DFT (LDA) predicts that HfZrN$_2$O [#8] (+3% biaxial strain in the (010) plane) has a hole eff. mass (directional harmonic avg.) of 1.029 m0.

GLLB-SC predicts that rutile SnO2 [P42/mnm] (+1.5% biaxial strain in the (110) plane) has a hole eff. mass (directional harmonic avg.) of 1.764 m0.

DFT (LDA) gives orthorhombic lanthanum tantalate (+1% biaxial strain in the (001) plane) (remark: doubtful) a hole eff. mass (directional harmonic avg.) of 2.112 m0.

DFT-r2SCAN predicts that aluminum oxide [#160] (-3% biaxial strain in the (0001) plane) has a hole eff. mass (directional harmonic avg.) of 0.811 m0, a strain energy E$_s$ of 34.46 meV/atom and an avg. in-plane stress (+ = tension) of -21.39 GPa.